First-principles data

* the aqueous cleavage of the Si-N bond of Si(NH2)2-NH in the ring Si(NH2)2NH(SiH2NH)3 (a cluster model of silicon nitride) by HF, 3 further explicit waters, etchant at 1 mol/L, associative path: ωB97M-V/SMD//B3LYP-D4 (remark: this method missed its lab check; probably overstates the barrier, as another protonated group would leave first; ωB97M-V's Si-N barriers are far below those from measured etch rates) Gibbs free energy barrier at 25 °C (largest rise from the reactants or any preceding minimum) 62.3 kJ/mol, log10 of the reaction rate per bond in 1/s from the Eyring equation at 25 °C with 1 M etchant 1.9
* aqueous Si-O bond rupture in the Si(OSiH3)2(NH2)-OSiH3 cluster model of Si oxynitride with H3PO4 as the etching species, 3 additional explicit H₂O, etchant at 1 mol L⁻¹, alternative pathway (associative) rather than the lowest found: r²SCAN-D4/SMD//B3LYP-D4 (remark: this method missed its lab check) Gibbs free energy barrier at 25 °C (largest rise from the reactants or any preceding minimum) 56.6 kJ/mol
* aqueous Sc-O scission with F⁻ as the etching species (Sc(OH)F(H2O)-OSc(OH)2(H2O) cluster for Sc2O3), 3 additional explicit water molecules, 1 M etchant, alternative to the lowest pathway found, incoming group binds to the metal first: PBE0-D3(BJ)/SMD//B3LYP-D4 (remark: this method missed its lab check; the metal has fewer neighbors than in many solids, so may react far more easily than its film; the metal may hold too few waters; ωB97M-V's barriers on metals are below measured ones; forms with a further bridge, which can be much lower, were left out) Gibbs free energy barrier at 25 °C (largest rise from the reactants or any preceding minimum) 44.8 kJ/mol
* reaction in which H2O2 in water oxidizes the germanium–silicon bond of the SiGe model cluster Ge(SiH3)(OH)2-SiH3, microsolvated by 6 additional H2O, c(etchant) = 1 mol/L, oxidation in multiple steps: PBE0-D3(BJ)/SMD//B3LYP-D4 (remark: this method missed its lab check; ωB97M-V's barriers for Ge and SiGe are far above those from measured etch rates) Gibbs free energy barrier at 25 °C (largest rise from the reactants or any preceding minimum) 76.7 kJ/mol, log10 of the reaction rate per bond in 1/s from the Eyring equation at 25 °C with 1 M etchant -0.6